Calculated properties

r²SCAN run on Zr-Co compound ZrCo₅ (space group F4̄3m, No. 216) finished: electronic density of states near the Fermi level (within about 0.2 eV) = 1.108 states/eV per atom, spin polarization around the Fermi energy = -62.32 %, Hill-averaged shear modulus GH = 59.49 GPa, Young's modulus (Voigt–Reuss–Hill average) = 160.5 GPa, elastic stiffness constant C11 = 217.8 GPa, elastic stiffness constant C12 = 156.1 GPa
rev-vdW-DF2 run on molybdenum zinc carbide (Mo₂ZnC) (space group R3̄m, No. 166) finished: electronic density of states near the Fermi level (within about 0.2 eV) = 0.765 states/eV per atom, ⟨vF⟩ = 3.550 10⁵ m/s
GGA-PBEsol run on Pt-Sn compound Pt₃Sn (space group Fm3̄m, No. 225) finished: electronic density of states near the Fermi level (within about 0.2 eV) = 0.468 states/eV per atom, ⟨vF⟩ = 7.485 10⁵ m/s
LAK run on fcc Ag, (111) biaxial strain, ε = +0.75% finished: electronic density of states near the Fermi level (within about 0.2 eV) = 0.276 states/eV per atom, ⟨vF⟩ = 14.42 10⁵ m/s
BLYP run on La2AsBi (space group P4/mmm) finished: electronic density of states near the Fermi level (within about 0.2 eV) = 0.082 states/eV per atom, Hill-averaged shear modulus GH = 31.29 GPa, Young's modulus (Voigt–Reuss–Hill average) = 77.53 GPa, elastic stiffness constant C11 = 89.19 GPa, elastic stiffness constant C12 = 40.90 GPa, elastic stiffness constant C13 = 18.62 GPa
vdW-DF run on platinum tantalum telluride (PtTa₂Te₆) (space group C2/m, No. 12), under an applied pressure of 0.5 GPa finished: electronic density of states near the Fermi level (within about 0.2 eV) = 0.456 states/eV per atom
GGA-PBEsol run on ZnMoCl6 (space group R-3) finished: electronic density of states near the Fermi level (within about 0.2 eV) = 0.518 states/eV per atom, spin polarization around the Fermi energy = 99.99 %, highest spin magnetic moment among all atomic sites = 1.598 μB
rev-vdW-DF2 run on hafnium tantalum tin sulfide (HfTaSnS₆) (space group Cm, No. 8) finished: electronic density of states near the Fermi level (within about 0.2 eV) = 0.244 states/eV per atom
LDA (VWN) run on Li-Cu compound Li₇Cu (space group Fm3̄m, No. 225) finished: electronic density of states near the Fermi level (within about 0.2 eV) = 0.443 states/eV per atom
GGA-PBEsol run on CrCo7 (space group P4/mmm), +3% biaxial strain in the (001) plane, other dimensions held (remark: doubtful) finished: electronic density of states near the Fermi level (within about 0.2 eV) = 1.242 states/eV per atom, spin polarization around the Fermi energy = -67.63 %, highest spin magnetic moment among all atomic sites = 1.834 μB, E(ε) − E(0) = 27.25 meV/atom, ⟨σ∥⟩ (tension positive) = 12.92 GPa
optB86b-vdW run on Sc-Hf-Co-Ni compound ScHfCoNi (space group F4̄3m, No. 216) finished: electronic density of states near the Fermi level (within about 0.2 eV) = 0.858 states/eV per atom, ⟨vF⟩ = 4.095 10⁵ m/s
HSE06 run on Y6Ga2N (space group Fm-3m) finished: electronic density of states near the Fermi level (within about 0.2 eV) = 0.637 states/eV per atom, Hill-averaged shear modulus GH = 45.07 GPa, Young's modulus (Voigt–Reuss–Hill average) = 109.8 GPa, elastic stiffness constant C11 = 117.5 GPa, elastic stiffness constant C12 = 38.34 GPa, elastic stiffness constant C44 = 49.17 GPa
MS-PBEl run on lithium ruthenium carbide (LiRu₃C) (space group Pm3̄m, No. 221), keeping the LiFe₃C lattice finished: electronic density of states near the Fermi level (within about 0.2 eV) = 1.005 states/eV per atom
rVV10 run on tungsten vanadium telluride (WVTe₄) (space group Cm, No. 8) finished: electronic density of states near the Fermi level (within about 0.2 eV) = 0.479 states/eV per atom
HSE06 run on Fe-Ni compound Fe₇Ni₂ (space group P3̄m1, No. 164), (0001) biaxial strain, ε = +1.2% finished: electronic density of states near the Fermi level (within about 0.2 eV) = 0.296 states/eV per atom, spin polarization around the Fermi energy = -19.80 %, highest spin magnetic moment among all atomic sites = 3.236 μB
HISS run on MoCo5Al2 (space group R-3m) (remark: doubtful: the run may have ended in a false, metastable or unconverged electronic or spin state) finished: electronic density of states near the Fermi level (within about 0.2 eV) = 0.377 states/eV per atom, spin polarization around the Fermi energy = -15.35 %, highest spin magnetic moment among all atomic sites = 1.962 μB
GGA-PBEsol run on CsCl-type UBi finished: electronic density of states near the Fermi level (within about 0.2 eV) = 2.452 states/eV per atom, ⟨vF⟩ = 1.078 10⁵ m/s, spin polarization around the Fermi energy = 82.75 %, Hill-averaged shear modulus GH = 25.74 GPa, Young's modulus (Voigt–Reuss–Hill average) = 70.07 GPa, elastic stiffness constant C11 = 113.6 GPa
r2SCAN+rVV10 run on Co-In-Ag-Al compound Co₂InAg₃Al₄ (space group Amm2, No. 38) finished: electronic density of states near the Fermi level (within about 0.2 eV) = 0.267 states/eV per atom, spin polarization around the Fermi energy = 2.54 %, highest spin magnetic moment among all atomic sites = 0.776 μB
HISS run on chromium carbide (Cr₃C₂) (space group Cmcm, No. 63) finished: electronic density of states near the Fermi level (within about 0.2 eV) = 0.347 states/eV per atom
GGA-PBEsol run on V-Fe-Rh-Pt compound VFeRhPt (space group Pmmm, No. 47) (remark: doubtful) finished: electronic density of states near the Fermi level (within about 0.2 eV) = 0.585 states/eV per atom, ⟨vF⟩ = 3.482 10⁵ m/s, spin polarization around the Fermi energy = -51.13 %, highest spin magnetic moment among all atomic sites = 2.455 μB, magnetocrystalline anisotropy K per atom (K > 0 for an easy axis) = -0.549 meV/atom, magnetocrystalline anisotropy constant K (K > 0 for an easy axis) = -6.704 MJ/m³
N12 run on strontium copper telluride (SrCuTe₂) (space group Cmcm, No. 63) finished: electronic density of states near the Fermi level (within about 0.2 eV) = 0.162 states/eV per atom
r2SCAN-L run on Lu-Ru-In compound Lu₅Ru₄In (space group P4/mmm, No. 123) finished: electronic density of states near the Fermi level (within about 0.2 eV) = 0.637 states/eV per atom
LDA run on FeCoIn (space group P63/mmc) finished: electronic density of states near the Fermi level (within about 0.2 eV) = 0.882 states/eV per atom, spin polarization around the Fermi energy = -38.39 %, highest spin magnetic moment among all atomic sites = 2.582 μB
vdW-DF3-opt2 run on TiPt2S2Se4 (space group P-3m1), -2% biaxial strain in the (0001) plane finished: electronic density of states near the Fermi level (within about 0.2 eV) = 0.283 states/eV per atom
vdW-DF2 run on HgCdSTe (space group R3m, No. 160), keeping the HgZnSTe lattice finished: electronic density of states near the Fermi level (within about 0.2 eV) = 0.080 states/eV per atom
N12 run on Fe-Ga-Sn compound Fe₆GaSn (space group P6̄m2, No. 187), keeping the Fe₆GaGe lattice finished: electronic density of states near the Fermi level (within about 0.2 eV) = 0.695 states/eV per atom, spin polarization around the Fermi energy = -7.50 %, highest spin magnetic moment among all atomic sites = 2.034 μB
r²SCAN run on yttrium palladium selenide (YPd₅Se) (space group P4/mmm, No. 123), uniaxially strained by +3% along [001], zero transverse strain (remark: doubtful: the k-mesh, or the interpolation on it, may be too coarse) finished: electronic density of states near the Fermi level (within about 0.2 eV) = 0.498 states/eV per atom
r²SCAN run on Mo-Zn compound Mo₈Zn (space group I4/mmm, No. 139) finished: electronic density of states near the Fermi level (within about 0.2 eV) = 0.753 states/eV per atom
GGA-PBEsol run on Hf-Rh-Au compound HfRh₆Au₂ (space group Immm, No. 71) finished: electronic density of states near the Fermi level (within about 0.2 eV) = 1.253 states/eV per atom
r2SCAN+rVV10 run on Mn6NiBi2 (space group P-62m) finished: electronic density of states near the Fermi level (within about 0.2 eV) = 0.260 states/eV per atom, highest spin magnetic moment among all atomic sites = 4.094 μB
r²SCAN run on copper silver nitride (CuAg₂N) (space group C2/m, No. 12), keeping the CuAg₂O lattice finished: electronic density of states near the Fermi level (within about 0.2 eV) = 0.361 states/eV per atom
HISS+SOC run on YPt2Ge2 (space group P4/nmm), at 12 GPa finished: electronic density of states near the Fermi level (within about 0.2 eV) = 0.321 states/eV per atom